{"compound": "orthorhombic ZrTiN2", "space_group": "#59", "method": "DFT-PBE", "near-Fermi-level density of states (DOS, window half-width ≈ 0.4 eV) [states/eV per atom]": 0.385}
{"compound": "trigonal TiMo3CN3", "space_group": "#156", "method": "DFT-PBEsol", "near-Fermi-level density of states (DOS, window half-width ≈ 0.4 eV) [states/eV per atom]": 0.330}
{"compound": "hexagonal Ta2Nb3N5", "space_group": "#187", "system": "neutral N monovacancy (V_{N}) (site 1 of 3), 40-atom supercell", "method": "DFT-r2SCAN", "near-Fermi-level density of states (DOS, window half-width ≈ 0.4 eV) [states/eV per atom]": 0.160}
{"compound": "A15 Nb3Ga", "system": "Zn substitutional on Ga (Zn_{Ga}), 1 of 8 replaced", "method": "DFT-PBEsol", "near-Fermi-level density of states (DOS, window half-width ≈ 0.4 eV) [states/eV per atom]": 1.245}
{"compound": "WP", "space_group": "P-6m2", "method": "DFT-PBEsol", "near-Fermi-level density of states (DOS, window half-width ≈ 0.4 eV) [states/eV per atom]": 0.373}
{"compound": "triclinic NaLiSn4As4", "space_group": "#2", "system": "Sb substitutional on Sn (Sb_{Sn}) (site 1 of 2), 1 of 12 replaced", "method": "DFT-r2SCAN", "near-Fermi-level density of states (DOS, window half-width ≈ 0.4 eV) [states/eV per atom]": 0.218}
{"compound": "Ag3AsO4", "space_group": "P-43n", "method": "DFT-PBEsol", "remark": "doubtful", "near-Fermi-level density of states (DOS, window half-width ≈ 0.4 eV) [states/eV per atom]": 0.099}
{"compound": "trigonal SnPtSSe3", "space_group": "#156", "method": "optB88-vdW", "near-Fermi-level density of states (DOS, window half-width ≈ 0.4 eV) [states/eV per atom]": 0.192}
{"compound": "rhombohedral SbAs", "space_group": "#160", "system": "neutral Sb monovacancy (V_{Sb}), 32-atom supercell", "method": "DFT-r2SCAN", "near-Fermi-level density of states (DOS, window half-width ≈ 0.4 eV) [states/eV per atom]": 0.268}
{"compound": "TaNbCN", "space_group": "P63mc", "system": "neutral Nb vacancy, under -0.8% of biaxial strain in the (0001) plane, 32-atom cell", "method": "DFT-PBEsol", "remark": "doubtful: the average over energy may be far from the value at the Fermi level itself, and can even change the other way", "near-Fermi-level density of states (DOS, window half-width ≈ 0.4 eV) [states/eV per atom]": 0.271}
{"compound": "L21 LuAu2In", "method": "rVV10", "near-Fermi-level density of states (DOS, window half-width ≈ 0.4 eV) [states/eV per atom]": 0.376}
{"compound": "fluorite-type CoSi2", "space_group": "Fm-3m", "system": "Pt substituting for Co, 1 in 8", "method": "DFT-PBEsol", "near-Fermi-level density of states (DOS, window half-width ≈ 0.4 eV) [states/eV per atom]": 0.320}
{"compound": "tetragonal HfZr2TiN4", "space_group": "#123", "method": "DFT-r2SCAN", "near-Fermi-level density of states (DOS, window half-width ≈ 0.4 eV) [states/eV per atom]": 0.385}
{"compound": "trigonal Si2CGe", "space_group": "#156", "method": "DFT-PBEsol", "near-Fermi-level density of states (DOS, window half-width ≈ 0.4 eV) [states/eV per atom]": 0.192}
{"compound": "CsCl-type LiHg", "space_group": "Pm-3m", "method": "SCAN", "near-Fermi-level density of states (DOS, window half-width ≈ 0.4 eV) [states/eV per atom]": 0.305}
{"compound": "tetragonal TiWRh2", "space_group": "#123", "system": "Mo substitutional on W (Mo_{W}), 12.5% Mo doping", "method": "DFT-r2SCAN", "near-Fermi-level density of states (DOS, window half-width ≈ 0.4 eV) [states/eV per atom]": 0.812}